formula & symmetry & case & theory & remark & result \\
\hline
SrNi2P2 & I4/mmm, no. 139 & isolated Se impurity & r2SCAN & it replaces P; with a chemical potential of -0.56 eV for the replaced atom & heat of solution from its element -0.55 eV \\
SrPdP & P63/mmc, no. 194 & (10-10) facet, P (out of PdP) termination above Pd (out of PdP) and 2 Sr & r2SCAN & - & outer atoms move out from slab middle (P) -0.22 Å \\
niobium disulphide (NbS2) & P1, no. 1 & layer: kind 3 of 3 & r2SCAN+rVV10 & - & exfoliation energy 22.7 meV/Å²; exfoliation energy 74 meV/atom; exfoliation energy from a better stacking 24.6 meV/Å²; layer ionisation energy 6.33 eV \\
AlICl6 & P21, no. 4 & Al vacancy, in equilibrium with the phases into which the crystal would decompose & r2SCAN+rVV10 with HSE06 band edges & - & formation energy with Fermi level in mid gap 0.22 eV \\
CuAu-type InGaAs2 & - & As-site S, an ordered alloy & HSE06 & shallow levels aren't counted & only stable charge 1 e \\
InGa2Sb3 & Cc, no. 9 & In vacancy & HSE06 & further charges may be stable & transition level above valence band (+1/-3) 0.39 eV; transition level below conduction band (+1/-3) 0.26 eV \\
CuAlS1.786Se0.214 & I-42d, no. 122 & substitutionally disordered alloy & HSE06 & - & gaps to the conduction edge at other points (zone-boundary point k = (0, 0, 1)) 3.21 eV \\
Sr2LaGaO5 & Fmmm, no. 69 & La-on-Sr antisite, site 8g at 0.17 0 0, in the growth that favours it most & r2SCAN with HSE06 band edges & further charges may be stable & formation energy with Fermi level at valence band top (charge +1) -2.69 eV \\
Sr4SnO6 & R-3c, no. 167 & (02-21) facet, O (out of Sr2O2) termination above O and Sr, from the bulk band edges & HSE06 & - & electron affinity 1.31 eV \\
SrCo2Ge2 & I4/mmm, no. 139 & Co–Ge antisite pair, charge: 0 & r2SCAN & - & energy to exchange two nearby atoms 2.48 eV \\
perovskite TlCrO3 & - & (121) facet, O termination above 2 O & r2SCAN+U & - & outer atoms move out from slab middle (O) -0.20 Å \\
Ba7Zr(BO3)6 & R-3, no. 148 & (10-11) facet, BO termination above O, from the bulk band edges & HSE06 & - & ionization potential 6.68 eV \\